1. Pt8Ag in I4/mmm, on the lattice of Pt8Cu: r2SCAN+D3(BJ)-ATM+SOC electronic DOS in a window of about ±0.2 eV centered on the Fermi energy 1.205 states/eV per atom
2. InZnBa in C2/m, no. 12: OFR2 electronic DOS in a window of about ±0.2 eV centered on the Fermi energy 0.762 states/eV per atom
3. strontium digallide in P6/mmm, no. 191: optB88-vdW electronic DOS in a window of about ±0.2 eV centered on the Fermi energy 0.467 states/eV per atom, ⟨v$_F$⟩ 5.083 10⁵ m/s
4. LaAuGa2 in R-3m, -1.5% biaxial strain in the (0001) plane: DFT-HSE06 electronic DOS in a window of about ±0.2 eV centered on the Fermi energy 0.384 states/eV per atom, ⟨v$_F$⟩ 7.059 10⁵ m/s, energy difference ΔE with respect to the unstrained lattice 6.139 meV atom⁻¹, avg. in-plane stress (+ = tension) -2.958 GPa
5. WMnFeAl in F-43m, +1% biaxial strain in the (001) plane: optB88-vdW electronic DOS in a window of about ±0.2 eV centered on the Fermi energy 0.221 states/eV per atom, ⟨v$_F$⟩ 2.150 10⁵ m/s, energy difference ΔE with respect to the unstrained lattice 3.585 meV atom⁻¹, avg. in-plane stress (+ = tension) 4.571 GPa
6. AlTi$_2$NbB in P4/mmm, no. 123: HSEsol electronic DOS in a window of about ±0.2 eV centered on the Fermi energy 0.426 states/eV per atom, Voigt–Reuss–Hill shear modulus 108.5 GPa, E$_{VRH}$ 266.8 GPa, second-order elastic constant C$_{11}$ 354.9 GPa, second-order elastic constant C$_{12}$ 51.08 GPa, second-order elastic constant C$_{13}$ 70.91 GPa
7. cesium hexabromotungstate(V) in R$\bar{3}$m, no. 166, +3% biaxial strain in the (0001) plane: mBEEF electronic DOS in a window of about ±0.2 eV centered on the Fermi energy 1.536 states/eV per atom, energy difference ΔE with respect to the unstrained lattice 3.297 meV atom⁻¹, avg. in-plane stress (+ = tension) 0.503 GPa
8. Hf2Ru in P-3m1: DFT-r2SCAN electronic DOS in a window of about ±0.2 eV centered on the Fermi energy 1.171 states/eV per atom
9. Yb2BiTe in R-3m: PBEsol+SOC electronic DOS in a window of about ±0.2 eV centered on the Fermi energy 0.486 states/eV per atom
10. Al$_5$CuRh$_4$ in P$\bar{6}$m2, no. 187, on the lattice of Ag4CuAl5: r2SCAN+SOC electronic DOS in a window of about ±0.2 eV centered on the Fermi energy 0.629 states/eV per atom
11. VAu in P4/nmm: BEEF-vdW electronic DOS in a window of about ±0.2 eV centered on the Fermi energy 1.164 states/eV per atom, ⟨v$_F$⟩ 2.717 10⁵ m/s, max. atomic spin moment m$_s$ 0.000 μ_B
12. NbCaBa$_2$S$_6$ in C2/m, no. 12: DFT-PBEsol electronic DOS in a window of about ±0.2 eV centered on the Fermi energy 0.556 states/eV per atom, Voigt–Reuss–Hill shear modulus 15.95 GPa, E$_{VRH}$ 43.56 GPa, Voigt-Reuss-Hill Poisson ratio ν$_{VRH}$ 0.366, longitudinal wave velocity of the polycrystalline aggregate 4.322 km s⁻¹, aggregate shear-wave velocity V$_S$ 1.988 km s⁻¹
13. CdPtW in P4/nmm, no. 129, +3% biaxial strain in the (001) plane, other dimensions held: LAK electronic DOS in a window of about ±0.2 eV centered on the Fermi energy 0.522 states/eV per atom
14. ZnPtBa$_2$ in Amm2, no. 38: DFT-PBEsol electronic DOS in a window of about ±0.2 eV centered on the Fermi energy 0.744 states/eV per atom, ⟨v$_F$⟩ 3.601 10⁵ m/s, Voigt–Reuss–Hill shear modulus 12.04 GPa, E$_{VRH}$ 30.94 GPa, direction-averaged Drude plasma frequency 3.223 eV, (ρλ)_avg over directions 21.09 10⁻¹⁶ Ω m²
15. Au$_2$Ge$_2$BiSb in Pm, no. 6, +1% uniaxial strain along [001]: r2SCAN+SOC electronic DOS in a window of about ±0.2 eV centered on the Fermi energy 0.433 states/eV per atom
16. CuLa in P6$_3$/mmc, no. 194: HSEsol electronic DOS in a window of about ±0.2 eV centered on the Fermi energy 0.950 states/eV per atom, ⟨v$_F$⟩ 4.278 10⁵ m/s